Computed values

An O atom (bonded to 3 In and 1 Ga at 2.07 to 2.35 Å) in amorphous In-Ga-Zn oxide (In:Ga:Zn = 3:2:1) (defect-free, quenched sample 8) was studied in DFT (r2SCAN) (remark: such values missed their lab check; a learned potential made the glass), where its quadrupole coupling C_Q of ¹⁷O equals -1.80 MHz and its field-gradient asymmetry η equals 0.36.
Within HSE06 on r2SCAN geometries, an O atom (bonded to 3 In and 1 Zn; 3.09 Å from the defect) at interstitial H (charge -1; as a hydroxyl; nearest metals Zn at 2.5 Å, In at 2.7 Å, In at 2.9 Å, In at 2.9 Å and In at 3.1 Å) in amorphous oxide of In and Zn in the atomic ratio 5:1 (remark: such values missed their lab check; a learned potential made the glass; it may ionize in a larger cell; metals trap two of the electrons, and in HSE06 such forms are almost never as stable as charge +1; includes a lasting rearrangement of the glass) is found to have a quadrupole coupling C_Q of ¹⁷O of -1.88 MHz.
Within HSE06 on r2SCAN geometries, an O atom (bonded to 3 Ga and 1 Zn at 1.88 to 2.20 Å) in amorphous Ga-Zn oxide (Ga:Zn = 5:1) (defect-free, quenched sample 4) (remark: such values missed their lab check; a learned potential made the glass) is found to have a quadrupole coupling C_Q of ¹⁷O of 4.38 MHz.
Within HSE06 on r2SCAN geometries, an O atom (bonded to 1 Ga and 2 Zn at 1.87 to 1.96 Å) in amorphous oxide of Ga and Zn in the atomic ratio 2:1 (quenched, defect-free, sample ID 8) (remark: such values missed their lab check; a learned potential made the glass; the sign means little, as η is near 1) is found to have a quadrupole coupling C_Q of ¹⁷O of -3.95 MHz.
Within LAK on r2SCAN geometries, an O atom (bonded to 3 In; 3.64 Å from the defect) at an O vacancy holding one H (charge +1; as H on metal; the missing O was bonded to 2 In and 1 Ga; nearest metals In at 1.9 Å, Ga at 2.0 Å, In at 2.5 Å, In at 3.4 Å and In at 3.4 Å) in amorphous oxide of In and Ga in the atomic ratio 2:1 (remark: such values missed their lab check; a learned potential made the glass) is found to have a quadrupole coupling C_Q of ¹⁷O of 5.04 MHz.
Within LAK on r2SCAN geometries, an O atom (bonded to 4 Zn; 2.76 Å from the defect) at interstitial H (charge -1; as H on metal; nearest metals Zn at 1.7 Å, Ga at 1.8 Å, Zn at 2.2 Å, Zn at 3.0 Å and Zn at 3.1 Å) in amorphous oxide of Ga and Zn in the atomic ratio 1:5 (remark: such values missed their lab check; a learned potential made the glass; usually not the lowest form at this charge) is found to have a quadrupole coupling C_Q of ¹⁷O of -2.03 MHz.
Within LAK on r2SCAN geometries, an O atom (bonded to 1 In and 3 Zn; to 1 In and 4 Zn without the defect; 3.28 Å from the defect) at an O vacancy holding one H (charge -1; as H on metal; the missing O was bonded to 1 In and 3 Zn; nearest metals Zn at 1.9 Å, Zn at 2.0 Å, Zn at 2.1 Å, In at 2.2 Å and Zn at 3.1 Å) in amorphous oxide of In and Zn in the atomic ratio 1:3 (remark: such values missed their lab check; a learned potential made the glass; it may ionize in a larger cell; metals trap two of the electrons, and in HSE06 such forms are almost never as stable as charge +1) is found to have a quadrupole coupling C_Q of ¹⁷O of 2.04 MHz.
An O atom (bonded to 1 In, 1 Ga and 1 Zn; 2.86 Å from the defect) at interstitial H (charge -1; as H on metal; nearest metals In at 1.8 Å, Zn at 2.5 Å, Ga at 2.9 Å, In at 3.1 Å and Ga at 3.1 Å) in melt-quenched amorphous InGaZnO4 (quench rate 3 K/ps) was studied in LAK on r2SCAN geometries (remark: such values missed their lab check; a learned potential made the glass; usually not the lowest form at this charge; includes a lasting rearrangement of the glass), where its quadrupole coupling C_Q of ¹⁷O equals -3.49 MHz.
An O atom (bonded to 3 Ga; 3.25 Å from the defect) at an O vacancy with one H 2.2 Å away (charge -1; as H on metal; the missing O was bonded to 3 Ga; the metals nearest to the vacant site are Ga at 1.5 Å, Ga at 1.6 Å, Ga at 2.2 Å, In at 3.2 Å and Ga at 3.4 Å) in amorphous oxide of In and Ga in the atomic ratio 1:5 was studied in HSE06 on r2SCAN geometries (remark: such values missed their lab check; a learned potential made the glass; metals trap two of the electrons, and in HSE06 such forms are almost never as stable as charge +1), where its quadrupole coupling C_Q of ¹⁷O equals 4.60 MHz.
Within DFT (r2SCAN), an O atom (bonded to 3 Ga at 1.82 to 1.97 Å) in a-InGaZnO (In:Ga:Zn = 1:4:1) (quenched, defect-free, sample ID 6) (remark: such values missed their lab check; a learned potential made the glass) is found to have a quadrupole coupling C_Q of ¹⁷O of 5.43 MHz and a field-gradient asymmetry η of 0.33.
Within HSE06 on r2SCAN geometries, an O atom (bonded to 3 In and 1 Zn; 3.78 Å from the defect) at an O vacancy holding one H (charge -1; as H on metal; the missing O was bonded to 2 In and 1 Ga; nearest metals In at 2.0 Å, In at 2.1 Å, Ga at 2.1 Å, Zn at 2.7 Å and Zn at 3.2 Å) in a-InGaZnO (In:Ga:Zn = 2:1:1) (remark: such values missed their lab check; a learned potential made the glass; it may ionize in a larger cell; metals trap two of the electrons, and in HSE06 such forms are almost never as stable as charge +1) is found to have a quadrupole coupling C_Q of ¹⁷O of -2.20 MHz.
Within DFT (r2SCAN), an O atom (bonded to 1 Ga and 2 Zn; 2.75 Å from the defect) at interstitial H (charge -1; as H on metal; nearest metals Zn at 1.7 Å, Zn at 1.8 Å, Zn at 2.7 Å, Zn at 3.0 Å and Zn at 3.3 Å) in amorphous oxide of Ga and Zn in the atomic ratio 1:2 (remark: such values missed their lab check; a learned potential made the glass; usually not the lowest form at this charge; includes a lasting rearrangement of the glass) is found to have a quadrupole coupling C_Q of ¹⁷O of 4.60 MHz and a field-gradient asymmetry η of 0.60.